{"formula": "filled skutterudite LaPt4Ge12", "case": "r2SCAN-optimized geometry", "xc": "LAK + Boltzmann transport with a constant mean free path", "remark": "not checked against measurements", "transverse orbital magnetoresistance Δρ/ρ at Bλ = 100 T nm (averaged over three axes) [%]": 5.9, "transverse orbital magnetoresistance Δρ/ρ at Bλ = 1000 T nm (averaged over three axes) [%]": 120, "longitudinal orbital magnetoresistance Δρ/ρ at Bℓ = 100 T nm, averaged over three axes [%]": 3.2, "longitudinal orbital magnetoresistance Δρ/ρ at Bℓ = 1000 T nm, averaged over three axes [%]": 41}